Within LAK on r2SCAN geometries, a Ga atom (bonded to 4 O; 2.57 Å from the defect) at an O vacancy (charge +2; the missing O was bonded to 3 In and 1 Ga; nearest metals In at 2.4 Å, In at 2.4 Å, In at 2.5 Å, Ga at 2.6 Å and Ga at 2.6 Å) in a-In–Ga–Zn–O with cation ratio In:Ga:Zn = 2:3:1 (remark: such values missed their lab check; a learned potential made the glass; includes a lasting rearrangement of the glass) is found to have a quadrupole coupling C_Q of ⁷¹Ga of -18.1 MHz.
A Ga atom (bonded to 6 O; 4.00 Å from the defect) at an O vacancy (charge +2; the missing O was bonded to 1 In and 2 Ga; nearest metals In at 2.2 Å, Ga at 2.4 Å, Ga at 2.8 Å, In at 2.9 Å and In at 3.4 Å) in non-crystalline In-Ga oxide of metal composition In:Ga = 1:1 was studied in HSE06 on r2SCAN geometries (remark: such values missed their lab check; a learned potential made the glass; includes a lasting rearrangement of the glass), where its quadrupole coupling C_Q of ⁷¹Ga equals 17.8 MHz.
Within HSE06 on r2SCAN geometries, a Ga atom (bonded to 5 O; 2.53 Å from the defect) at interstitial H (charge +1; as a hydroxyl; nearest metals Ga at 2.4 Å, Ga at 2.5 Å, Zn at 2.9 Å, In at 3.1 Å and Ga at 3.2 Å) in amorphous In-Ga-Zn oxide (In:Ga:Zn = 1:2:1) (remark: such values missed their lab check; a learned potential made the glass) is found to have a quadrupole coupling C_Q of ⁷¹Ga of -25.2 MHz.
Within HSE06 on r2SCAN geometries, a Ga atom (neighbours O at 1.85, 1.86, 1.89 and 1.93 Å; nearest metal Ga at 2.87 Å; 2.38 Å from the defect) at interstitial H (charge +1; as a hydroxyl; nearest metals Ga at 2.4 Å, Ga at 2.6 Å, In at 2.6 Å, Zn at 2.8 Å and In at 3.3 Å) in a-In–Ga–Zn–O with cation ratio In:Ga:Zn = 1:4:1 (remark: such values missed their lab check; a learned potential made the glass; includes a lasting rearrangement of the glass; the sign means little, as η is near 1) is found to have a quadrupole coupling C_Q of ⁷¹Ga of 18.4 MHz and a field-gradient asymmetry η of 0.90.